Calculated properties

Q: What does r2SCAN+rVV10 give for a free-standing (110) slab of polar orthorhombic (Pca21) Hf₀.₅Zr₀.₅O₂ with 5 cation layers (bare faces, alternately stacked Hf and Zr planes, polar direction parallel to c) (remark: not checked against measurements)?
A: The polar displacement at the film center normalized to the bulk value (along the bulk polar direction) is 97 %, the in-plane polar displacement of cations relative to anions at the film centre (magnitude) is 0.283 angstrom and the size of the out-of-plane polar shift between the cation and anion sublattices in the middle of the film is 0.008 angstrom.

Q: What does r2SCAN+rVV10 give for a free-standing (100) film of 8 cation layers cut from polar orthorhombic (Pca21) HfO2 (polar axis c, with 2 H2O taken up on each face per 25 Å² cell) (remark: not checked against measurements)?
A: The polar displacement at the film center normalized to the bulk value (along the bulk polar direction) is 98 %, the in-plane polar displacement of cations relative to anions at the film centre (magnitude) is 0.281 angstrom and the size of the out-of-plane polar shift between the cation and anion sublattices in the middle of the film is 0.000 angstrom.

Q: What does r2SCAN+rVV10 give for a free-standing (010) slab of polar orthorhombic (Pca21) ZrO₂ with 12 cation layers (polar axis ∥ c, adsorbate-free) (remark: not checked against measurements)?
A: The polar displacement at the film center normalized to the bulk value (along the bulk polar direction) is 101 %, the in-plane polar displacement of cations relative to anions at the film centre (magnitude) is 0.292 angstrom and the size of the out-of-plane polar shift between the cation and anion sublattices in the middle of the film is 0.000 angstrom.